Calculations on Sn2Cd2SSe3 (R3m) with r²SCAN yield an a-axis lattice constant of 4.107 angstrom, a lattice parameter c of 40.08 angstrom, a volumetric mass density of 6.223 g/cm^3 and an average distance from each atom to its closest neighbor of 2.871 angstrom.
Calculations on AgK$_{2}$F$_{3}$ (Immm) with GGA-PBEsol (remark: without LO-TO splitting) yield an ω$_{max}$(Γ) of 243 cm⁻¹.
Calculations on PdZrGe$_{2}$ (P4/nmm) with GGA-PBEsol yield a volumetric mass density of 8.431 g/cm^3, an average distance from each atom to its closest neighbor of 2.671 angstrom, an a-axis lattice constant of 3.855 angstrom, a lattice parameter c of 9.091 angstrom and a mean Pd-site bond distance (CN = 8) of 2.649 angstrom.
Calculations on CdSr$_{2}$S$_{3}$ (Immm) with r2SCAN+D3(BJ) yield a ΔH$_{f}$ of -1.93 eV atom⁻¹.